{"formula": "dimerized Si(100)-(2×1) with one terminal Si-F bond per dimer atom", "case": "etch step (*Si)2(*SiF)Si• + SF4(g) → (*Si)2(*SiF)SiF + SF3(g) (the dangling bond taking F from SF4), cell area 1.18 nm²", "xc": "rev-vdW-DF2//r2SCAN+rVV10", "remark": "r2SCAN+rVV10 missed its lab check on barriers; a structure isn't fully relaxed; semilocal DFT tends to lower or remove radicals' barriers", "overall energy barrier (largest increase from any state to a subsequent one, including desorption) [eV]": 0.35}
{"formula": "amorphous Si3N4 with 4.3 NH2 and 4.3 NH per nm²", "case": "reaction N-H* + Hf(NMe2)4 → N-Hf(NMe2)3* + HNMe2 (first ligand exchange), 1.16 nm² cell", "xc": "HSE06-D3(BJ)//r2SCAN+rVV10", "remark": "r2SCAN+rVV10 missed its lab check on barriers; its edge-sharing tetrahedra may be unusually reactive; one patch of a glass that a learned potential made; the path ends above the lowest product, and the step's own rise may be far lower", "overall energy barrier including desorption (largest rise from any state to a later one) [eV]": 0.60}
{"formula": "F-terminated m-HfO₂(1̄11) (18.3 F nm⁻²)", "case": "ligand transfer F* + CCl4 → Cl* + CFCl3, which hands Cl to a top Hf atom (originally bonded to 5 F and 3 O), 1.31 nm² supercell", "xc": "HSE06-D3(BJ)//r2SCAN+rVV10", "remark": "r2SCAN+rVV10 missed its lab check on barriers; a lower path may exist; other bonds change too; the product has a lower form; the starting site has a lower form; the surface is metastable, as it has a lower form", "overall barrier including desorption (largest rise from any state to a later one) [eV]": 1.43}
{"formula": "P diffusion into the W(110) surface", "case": "1.8 P atoms/nm² coverage, out of the favoured surface site into the favoured site 2.15 to 4.3 Å below the surface", "xc": "rev-vdW-DF2", "remark": "not checked against measurements; the saddle leads to a state with a displaced host atom", "overall barrier height excluding zero-point energy [eV]": 8.49, "shift in activation energy due to zero-point vibrations [eV]": 0.02}
{"formula": "bulkward diffusion of H at tetragonal-phase MoSi₂(110) (Mo/Si termination)", "case": "H overlayer of areal density 9.3 nm⁻² (5 atoms per cell), most weakly held atom penetrating from its optimal site no more than 2.15 Å beneath the surface to its optimal site 2.15 to 4.3 Å beneath it, remainder left adsorbed", "xc": "r2SCAN+rVV10 on rescaled rev-vdW-DF2 geometries", "remark": "not checked against measurements", "overall barrier height excluding zero-point energy [eV]": 0.61}
{"formula": "fluorinated β-Ga2O3(010), with 11.6 F per nm²", "case": "ligand transfer F* + AlCl3 → Cl* + AlFCl2, which hands Cl to a top Ga atom (originally bonded to 3 F and 2 O), 1.37 nm² cell", "xc": "r2SCAN+rVV10", "remark": "this method missed its lab check on barriers; a higher saddle may lie on the way; a more strongly bound state lies off this path; the surface is metastable, as it has a lower form", "overall barrier including desorption (largest rise from any state to a later one) [eV]": 2.09}
{"formula": "α-phase Al₂O₃(0001) surface after hydroxylation, with an areal density of bridging OH of 15.3 nm⁻²", "case": "reaction O-H* + O-Hf(OH)3* → (O)2Hf(OH)2* + H2O (condensation; following O-H* + HfCl4 → O-HfCl3* + HCl and then O-HfCl3* + H2O → O-HfCl2(OH)* + HCl and then O-HfCl2(OH)* + H2O → O-HfCl(OH)2* + HCl and then O-HfCl(OH)2* + H2O → O-Hf(OH)3* + HCl; the grafted Hf is bonded to one O and two OH of the surface), 1.37 nm² supercell", "xc": "r2SCAN+rVV10", "remark": "not checked against measurements; the path ends above the lowest product, and the step's own rise may be far lower", "overall energy barrier including desorption (largest rise from any state to a later one) [eV]": 1.72}
{"formula": "(101)-oriented alpha-cristobalite SiO₂ with a silanol number of 4.9 OH/nm2 (all single silanols)", "case": "reaction O-In(NMe2)2* + NH3 → O-In(NH2)(NMe2)* + HNMe2 (co-reactant's ligand exchange; following O-H* + In(NMe2)3 → O-In(NMe2)2* + HNMe2; the grafted In is bonded to one O and one OH of the surface), cell area 1.63 nm²", "xc": "r2SCAN+rVV10", "remark": "this method missed its lab check on barriers; a barrierless path may exist; a higher saddle may lie on the way; a lower path may exist; the path ends above the lowest product, and the step's own rise may be far lower; the saddle covers only a later part of the step; the starting surface has a lower form", "overall energy barrier including desorption (largest rise from any state to a subsequent one) [eV]": 1.61}
{"formula": "wurtzite ZnO(101̄0) fluorinated to 11.9 F nm⁻²", "case": "etch step *ZnF + *O + HF(g) + H2O(g) → *ZnF-F + *O-H + H2O(g), where F is shared with Zn and Zn (HF splitting its H-F bond over ZnF and O, with H2O as the proton's relay), Zn site with starting neighbours O 1.88 Å, O 1.93 Å, O 1.99 Å, F 2.05 Å, cell area 1.34 nm²", "xc": "rev-vdW-DF2//r2SCAN+rVV10", "remark": "not checked against measurements; no saddle was found; the barrier from the intact adsorbed state is unknown; the surface is metastable, as it has a lower form", "overall energy barrier (largest increase from any state to a subsequent one, including desorption) [eV]": 0.92}
{"formula": "outward S diffusion at stepped Ru(101̄5)", "case": "1.0 sulfur atoms per square nanometer, reaching the best surface site from the best buried site no deeper than 2.15 Å", "xc": "RPBE on rescaled rev-vdW-DF2 geometries", "remark": "not checked against measurements; a host atom moved far off its site; metastable, as a structure with a displaced host atom lies lower; the saddle leads to a state with a displaced host atom", "overall barrier height excluding zero-point energy [eV]": 0.57}